Calculations on TiB2 in P-3m1 with DFT (r2SCAN) yield a formation enthalpy of -0.67 eV per atom. When TiB2 (C32, hexagonal, P6/mmm) is measured, the formation enthalpy is -71 kcal/mol.
Calculations on monoclinic ordered Mg0.4Cd0.2Zn0.4S in Pm with DFT (r2SCAN) yield a formation enthalpy of -1.20 eV per atom.
Calculations on cubic Pt2K in Fd-3m (ISPIN = 1) with DFT (r2SCAN) yield a formation enthalpy of -0.28 eV per atom.
With DFT (r2SCAN), we obtain for RbBaHf6N9 in P312 a formation enthalpy of -1.71 eV per atom.
Calculations on trigonal Ir23Nd4La6 in P-3m1 with DFT (r2SCAN) yield a formation enthalpy of -0.70 eV per atom.
With r²SCAN+rVV10, we obtain for Mg2SnSiAs4 in I-4 a formation enthalpy of -0.40 eV per atom.
Calculations on orthorhombic Mo2W4AcN9 in Cmcm with DFT (r2SCAN) yield a formation enthalpy of -0.79 eV per atom.
With r²SCAN+rVV10, we obtain for Cs2InIrTe2Se2 in R-3m a formation enthalpy of -0.83 eV per atom.
Calculations on α-quartz-type GaAsO4 in P3121 with r²SCAN+rVV10 yield a formation enthalpy of -1.69 eV per atom. Experimentally, it has a formation enthalpy of -240.6 kcal/mol (298 K).
Calculations on SiPSe in P21 with r²SCAN+rVV10 yield a formation enthalpy of -0.30 eV per atom.
With DFT (r2SCAN), we obtain for Ba6Ti4Nb4O19 in Cm a formation enthalpy of -3.13 eV per atom.
Calculations on LiNb8O16 in P-1 with r²SCANh yield a formation enthalpy of -2.73 eV per atom.
Calculations on monoclinic Be3Cd8O11 in Cc with DFT (r2SCAN) yield a formation enthalpy of -1.62 eV per atom.
Calculations on orthorhombic TaBa2SbP2 in Pnma with r²SCAN+rVV10 yield a formation enthalpy of -0.99 eV per atom.
Calculations on triclinic ordered Sn1.5Si0.5O6P in P1 with DFT (r2SCAN) yield a formation enthalpy of -2.19 eV per atom.
With DFT (r2SCAN), we obtain for monoclinic NiGeP in P21/c a formation enthalpy of -0.28 eV per atom.
With r²SCAN+rVV10, we obtain for Cs2Nb3Sb3 in P-6m2 a formation enthalpy of -0.36 eV per atom.
With r²SCAN+rVV10, we obtain for cubic InAgCs2Cl6 a formation enthalpy of -1.75 eV per atom.
With DFT (r2SCAN), we obtain for trigonal Sc2CsSe3 in P-3m1 a formation enthalpy of -1.83 eV per atom.
With DFT (r2SCAN), we obtain for tetragonal Cd2Pb2SrS3F4 in P-4m2 a formation enthalpy of -2.04 eV per atom.
With DFT (r2SCAN), we obtain for SbB3O6 in P213 a formation enthalpy of -2.22 eV per atom.
With r²SCAN+rVV10, we obtain for orthorhombic Ga7Zn2K2P9 in Imm2 a formation enthalpy of -0.48 eV per atom.
With DFT (r2SCAN), we obtain for TaP in I41md a formation enthalpy of -1.03 eV per atom.
With r²SCAN+rVV10, we obtain for Zr2As in I4/mmm a formation enthalpy of -1.03 eV per atom.